[AM05] BaScAgS₂Se (Cmcm), Mg_Ag center, 1 out of 6 (remark: doubtful: it includes the strain energy of another functional's geometry): substitution energy = -1.24 eV
[r²SCAN+SOC] Cr3Si-type V₃Pt, Mo_V center, 1 out of 24 (remark: doubtful: it includes the strain energy of another functional's geometry): substitution energy = 0.57 eV
[HSE06] Ag2FeSnSe4 (Pmn21), V substituting for Sn, 1 in 4: substitution energy = -0.67 eV
[HSE06] Nb₇Au (P4/mmm), Ti_Nb center (site 3 of 3), 1 out of 28: substitution energy = -0.13 eV
[HSE06] IrSb (P6₃/mmc), Pt_Ir center, 1 out of 24: substitution energy = -0.47 eV
[HSE06] NaBa₄B₃N₆ (Im3̄m), O_N center, 1 out of 12 (remark: doubtful: it includes the strain energy of another functional's geometry): substitution energy = -1.24 eV
[PET-MAD-S 1.6 (machine-learned potential)] Sn₃Si₅C₆Ge₂ (P1), Pb_Si center (site 5 of 5), 1 out of 10 (remark: doubtful: the cells may differ in a second way, such as a distortion that only some of them made, so their differences needn't come from the stated change): substitution energy = 2.10 eV
[PBEsol] ZrTi₄Co (P4/mmm), W_Zr center, 1 out of 4: substitution energy = 0.68 eV
[PBEsol] Zn3Al2Sn3N8 (Pm), Ge substituting for Sn (site 1 of 3), 1 in 6: substitution energy = -0.96 eV
[PET-OMat-S (machine-learned potential)] famatinite Cu₃SbS₄ (I4̄2m), Ga_Cu center (site 2 of 2), 1 out of 12: substitution energy = -0.35 eV
[r²SCAN] gamma-Ti₃O₅, Cr_Ti center (site 2 of 2), 1 out of 12 (remark: doubtful: the cells may be in different spin or electronic states, so their differences needn't come from the stated change): substitution energy = 1.68 eV
[PBEsol] Rh2Cu (P-3m1), Co substituting for Cu, 1 in 9: substitution energy = 0.36 eV
[MACE-MPA-0 (machine-learned potential)] Y₃Sc₂Al₂N₇ (C2/m), As_N center (next to 3 Al and 3 Y), 1 out of 21: substitution energy = 2.23 eV
[BEEF-vdW] Cu6Zn5Ge (P2/m), Co substituting for Cu (next to 4 Cu, 2 Ge and 6 Zn), 1 in 12 (remark: doubtful: the cells may differ in a second way, such as a distortion that only some of them made, so their differences needn't come from the stated change): substitution energy = 0.07 eV
[PBEsol] defect chalcopyrite ZnGa₂Se₄, Cd_Zn center, 1 out of 5: substitution energy = 0.23 eV
[PET-OMAD-S (machine-learned potential)] In₂Al₄N₃P₃ (P1), Cd_In center (site 1 of 2), 1 out of 4: substitution energy = -0.02 eV
[PET-MAD-S 1.6 (machine-learned potential)] SnGe (P-1), Al substituting for Sn (site 2 of 3), 1 in 12: substitution energy = 0.03 eV
[PBEsol] TiAuAl (F4̄3m), Ta_Ti center, 1 out of 8: substitution energy = 1.54 eV
[HSE06] Hg₂GeSe₄ (I4̄), Ga_Hg center (site 2 of 2), 1 out of 10 (remark: doubtful: the k-mesh, or the interpolation on it, may be too coarse): substitution energy = 0.08 eV
[PBEsol] Ti₂Pt₃Zn₂ (R3̄m), Ga_Zn center, 1 out of 8: substitution energy = -0.11 eV
[HSE06] YSc3In2N6 (P3m1), S substituting for N (site 1 of 6), 1 in 24 (remark: doubtful: it includes the strain energy of another functional's geometry): substitution energy = 0.91 eV
[PBEsol+D3] MgCd3S3Te (Cm), As substituting for Te (next to 3 Cd and 1 Mg), 1 in 4 (remark: doubtful: it includes the strain energy of another functional's geometry): substitution energy = 1.08 eV
[rMS-RPBEl] cubic TiAl₃, Mo_Al center, 1 out of 24 (remark: doubtful: it includes the strain energy of another functional's geometry): substitution energy = -0.20 eV
[PET-OMAD-S (machine-learned potential)] ordered InP₀.₅Sb₀.₅ (P3m1), S_P center, 1 out of 9: substitution energy = -0.54 eV
[TM] open-framework Si (Si24) (Cmcm), Co_Si center (site 1 of 3), 1 out of 60 (remark: doubtful: it includes the strain energy of another functional's geometry): substitution energy = 2.21 eV
[r²SCAN] Pd2AgS3 (P-3m1), Te substituting for S, 1 in 18: substitution energy = 0.38 eV
[vdW-DF3-opt1] Ca2AlGeAs (P-1), P substituting for As, 1 in 6 (remark: doubtful: it includes the strain energy of another functional's geometry): substitution energy = -0.01 eV
[MACE-MPA-0 (machine-learned potential)] Li3SbS4 (I-42m), W substituting for Sb, 1 in 8: substitution energy = -1.10 eV
[r²SCAN+rVV10+SOC] In₂GaAs₂Sb (P1), Sn_Ga center (next to 3 As and 1 Sb), 1 out of 6 (remark: doubtful: it includes the strain energy of another functional's geometry): substitution energy = 0.93 eV
[HSE06] Na₅NpO₆ (C2/m), Cl_O center (site 1 of 2), 1 out of 18 (remark: doubtful: it includes the strain energy of another functional's geometry): substitution energy = 0.00 eV
[PBEsol] HfGeSiN₄ (Cm), Sn_Hf center (6-fold site), 1 out of 4: substitution energy = 3.80 eV
[vdW-DF2] InAl₂N₂As (Cm), S_N center (site 1 of 4), 1 out of 12 (remark: doubtful: it includes the strain energy of another functional's geometry): substitution energy = -0.73 eV